[PBEsol ΔSCF on r²SCAN+rVV10 geometries] hydroxyl-covered monoclinic HfO₂(-111) with OH densities of 2.3 nm⁻² (terminal) and 2.3 nm⁻² (bridging), Hf atom (in C6H16HfN2; bonded to 2 N, and to 3 O of the surface) of the adsorbed product of the step O-H* + O-Hf(NEtMe)3* → (O)2Hf(NEtMe)2* + HNEtMe (earlier: Hf(NEtMe)4 binds at O-H and loses NEtMe as HNEtMe), at a coverage of 0.76/nm² (remark: not checked against measurements; the product may have lower forms; less sure for a transition metal in a compound): Hf 4f7/2 BE shift (ref. Hf bound to 4 N in gaseous TEMAH) = 0.40 eV